Computed values

RPBE//r²SCAN+rVV10 predicts that the etch step (*NH)(*O)2SiF + HCl(g) → (*NH)(*O)SiClF + *OH (HCl breaking the Si-O back bond; NH in place of one of the site's O neighbours) on (101) surface of α-cristobalite SiO2 with a single-silanol density of 4.9 nm⁻² (1.63 nm² cell) (remark: r2SCAN+rVV10 missed its lab check on barriers) has a forward barrier from the adsorbed state of 1.59 eV, an energy of the transition state with respect to the infinitely separated reactants of 1.53 eV and a reverse barrier height of 0.30 eV.
rev-vdW-DF2//r²SCAN+rVV10 gives the reaction SiCl3* → SiCl2* + Cl* (further dissociation; following Si2Cl6 → SiCl3* + SiCl3*; the grafted Si is bonded to one N of the surface; SiCl3 = trichlorosilyl) on unpassivated β-Si3N4(0001) (1.50 nm² cell) (remark: not checked against measurements; the starting surface has a lower form) an activation energy barrier (E_a) of 0.53 eV.
RPBE//r²SCAN+rVV10 gives the reaction O-H* + AlMe3 → O-AlMe2* + CH4 (first ligand exchange) on Ge(100)-(2×1):OH,H with one OH and one H per dimer and the OH groups aligned along one side of the row (1.28 nm² cell) (remark: r2SCAN+rVV10 missed its lab check on barriers) an E_a (relative to the adsorbed state) of 0.53 eV, an E_TS − E(separated reactants) of 0.24 eV and a reverse barrier from the adsorbed products of 1.69 eV.